First-principles data

TlCrF6 (thallium chromium fluoride) (R-3) by r²SCAN => largest spin moment on one atom 2.833 μB
RbEuS2 (rubidium europium sulfide) (R-3m), (11-20)-oriented surface, 8.3 Å thick film by GGA-PBEsol (remark: doubtful: the result may have an error that comes from the set-up or the analysis) => largest spin moment on one atom 6.397 μB